formula	symmetry	case	theory	result	measured
orthorhombic Ba4P2O	No. 64	-	r2SCAN	volume 32 Å³ per atom	-
cubic In2V3C	No. 213	-	r2SCAN	density 7.72 g/cm³; energy above competing phases 305 meV/atom; cohesive energy 4.43 eV/atom; states at Fermi level 0.63 per eV per atom	-
cubic In7Te(1 0 0) slab	No. 225	-	r2SCAN+rVV10	surface energy 0.5 J/m²	-
monoclinic Pb2K2Se3(1 1 0) slab	No. 15	-	r2SCAN+rVV10	surface energy 0.3 J/m²	-
Ga4GeSb2Se	I-42m	(102) surface	r2SCAN	surface energy 0.6 J/m²	-
δ-tantalum nitride	-	-	r2SCAN	shear modulus 120 GPa; Young's modulus 324 GPa	TaN (hexagonal): Young's modulus = 590 GPa
hexagonal Ti4GeN3	No. 194	-	r2SCAN	density 5.73 g/cm³; energy above competing phases 10 meV/atom; cohesive energy 6.24 eV/atom; states at Fermi level 0.45 per eV per atom	-
orthorhombic AuLa(0 0 1) slab	No. 62	-	r2SCAN	work function 2.8 eV	-